First-principles data

Task: estimate the PBEsol result for tetragonal KLaMn2O6 [P4/mmm] (ferromagnetic configuration).
Answer: magnetic moment 0.60 μB/atom

Q: What does PBE give for Pt2CoNi [I-4m2]?
A: The magnetic moment is 0.80 μB/atom.

Q: What does PBEsol give for cubic MgNiCr4O8 [F-43m] (biaxial ε∥ = +3.6%, (111) plane) (remark: doubtful: a reported test of magnetic order or of stability may not show what is said of it)?
A: The magnetic moment is 0.93 μB/atom.

Task: estimate the LDA+U result for NiPtF6 [R-3] (-0.75% biaxial strain in the (0001) plane).
Answer: magnetic moment 0.25 μB/atom
As measured, unstrained NiPtF6 (LiSbF6 type, R-3) has a saturation moment per atom of 0.136 μB (4.2 K, magnetization vs 1/H).

Q: What does PBE give for trigonal WMo2ReS8 [P3m1] (+1% biaxial (0001) strain at constant perpendicular cell length)?
A: The magnetic moment is 0.04 μB/atom.

Task: estimate the rev-vdW-DF2 result for hexagonal MoVP2I2 [P-6m2] (remark: doubtful).
Answer: magnetic moment 0.36 μB/atom

Task: estimate the LDA result for γ′-Ni3Al.
Answer: magnetic moment 0.16 μB/atom
In the lab, Ni3Al (Pm-3m) shows a saturation moment per atom of 0.0575 μB (L12).

Q: What does RPBE give for monoclinic Cr3MnSe4 [P2/m] (ε_[100] = +3.6%, uniaxial)?
A: The magnetic moment is 0.10 μB/atom.

Q: What does PBE give for Ni3Ga [Pm-3m]?
A: The magnetic moment is 0.19 μB/atom.
When Ni3Ga (Pm-3m) is measured, the saturation moment per atom is 0.029 μB (doped with 0.1 at.% Fe; printed per Fe atom, magnetization).

Task: estimate the PBEsol result for hexagonal RhCu [P-6m2] (biaxial ε∥ = +2%, (0001) plane) (remark: doubtful).
Answer: magnetic moment 0.16 μB/atom

Q: What does PBE give for Fe3Ni5 [Pm]?
A: The magnetic moment is 1.37 μB/atom.

Q: What does LDA give for α-BiFeO3 (ε_[0001] = +2%, uniaxial) (remark: not the ground state)?
A: The magnetic moment is 0.84 μB/atom.
When BiFeO3 (perovskite) is measured, the saturation moment per atom is 0.01 μB (in a saturating field, 5 K, weak ferromagnetism of canted antiferromagnet, epitaxial film, SQUID magnetometry).

Q: What does r2SCAN give for Pb2FeO3F [P4/nmm]?
A: The magnetic moment is 0.00 μB/atom.

Q: What does LAK give for NiCu9 [P-6m2]?
A: The magnetic moment is 0.04 μB/atom.

Q: What does PBE give for tetragonal LaFeAl2O6 [P4/mmm]?
A: The magnetic moment is 0.50 μB/atom.

Task: estimate the PBE+U result for Ba3Ni2O5F2 [I4/mmm].
Answer: magnetic moment 0.17 μB/atom

Task: estimate the optB88-vdW result for rhombohedral La2FeAl3 [R-3m].
Answer: magnetic moment 0.37 μB/atom

Task: estimate the r2SCAN result for rock-salt MnTe (remark: not the ground state).
Answer: magnetic moment 2.50 μB/atom

Task: estimate the PBE result for hexagonal V2WMoO8 [P-6m2].
Answer: magnetic moment 0.11 μB/atom

Task: estimate the r2SCAN result for orthorhombic CoAgSnSb [Pmn2_1].
Answer: magnetic moment 0.25 μB/atom

Q: What does PBEsol give for cubic Co3Fe [Pm-3m]?
A: The magnetic moment is 1.86 μB/atom.

Task: estimate the PBE+U result for trigonal K2Mn2Ge2O7 [P-31m].
Answer: magnetic moment 0.00 μB/atom

Q: What does LDA give for tetragonal Be3MnCoZn3 [P-4m2] (shear strain of +4.5% between the [110] and [001] directions)?
A: The magnetic moment is 0.20 μB/atom.

Task: estimate the PBE result for rhombohedral GdYO2 [R3m] (biaxial ε∥ = -1%, (0001) plane).
Answer: magnetic moment 2.11 μB/atom

Q: What does HSE06 give for tetragonal Ba2FeNbO6 [P4/mmm]?
A: The magnetic moment is 0.50 μB/atom.

Q: What does LDA give for tetragonal ordered CoSi0.5Ge0.5 [P4/mmm] (+2% uniaxial deformation along [110], cell otherwise fixed)?
A: The magnetic moment is 0.19 μB/atom.

Task: estimate the PBE+U result for trigonal MgCr2Si2O8 [P-3c1].
Answer: magnetic moment 0.46 μB/atom

Task: estimate the PBE+U result for Ag2NiMn3O8 [P63mc].
Answer: magnetic moment 0.79 μB/atom

Task: estimate the PBEsol result for monoclinic MgMnOSe [Pm] (in the MgMnOS lattice).
Answer: magnetic moment 0.00 μB/atom

Q: What does PBE+U give for orthorhombic LiScVO4 [Imma]?
A: The magnetic moment is 0.00 μB/atom.

Q: What does PBEsol give for rhombohedral AgCrSeTe [R3m] (+3% biaxial (0001) strain at constant perpendicular cell length)?
A: The magnetic moment is 0.75 μB/atom.

Q: What does r2SCAN give for trigonal WVS3Se [P3m1]?
A: The magnetic moment is 0.16 μB/atom.